When a (001)-oriented surface of ordered pyrite sodium superoxide (thickness t = 10.9 Å) is calculated with HSE06, the theoretical bandgap energy is 2.33 eV. We ran r2SCAN+D3(BJ) on monoclinic Nb2MoWSe8 (space group Pm, No. 6) and found that its Mo–neighbour distance averaged over the 6 closest atoms is 2.546 Å and its W–neighbour distance averaged over the 6 closest atoms is 2.542 Å. We ran vdW-DF-cx on a neutral Ti-on-In antisite defect in orthorhombic Ti6InBi (space group Amm2, No. 38) (periodic cell with 32 atoms) and found that its density of states within about 0.4 eV of the Fermi energy is 1.294 states/eV per atom. When a neutral Na vacancy in Na2Li2HfO4 (space group C2/m) (27-atom cell) is calculated with HSE06, the theoretical largest Eg near the Fermi energy is 4.143 eV, the theoretical energy gap between occupied and unoccupied states is 0.618 eV, the total spin moment ms of the cell is 1 μB and the maximum atom-resolved spin moment is 0.361 μB.